r2SCAN predicts that InAs (#216) (under [211] uniaxial tensile stress) has a Young's modulus E in the linear elastic regime of 78 GPa.
r2SCAN predicts that PdSi (#62) (MnP prototype, b < a < c setting, [010] tensile loading, other stresses relaxed to zero) has a Young's modulus E in the linear elastic regime of 83 GPa.
r2SCAN predicts that Mo2C (#60) (uniaxial tension along [010] in the ζ-Fe2N-type cell (a < c < b), remaining stress components fully relaxed) has a Young's modulus E in the linear elastic regime of 386 GPa.